Q: What does HISS give for interstitial O near the interface of Al2O3 on Al0.25Ga0.75N(0001) (3.8 Å into the amorphous Al2O3 from interface 1, the Ga face, (0001), of Al0.25Ga0.75N against Al2O3, bonded to 2 Al + 1 O at charge 0, bonded to 3 Al at charge -2) (remark: one site in one model; the same calculation in HSE06 missed its lab check)?
A: The effective correlation energy U (charge -1) is -0.59 eV.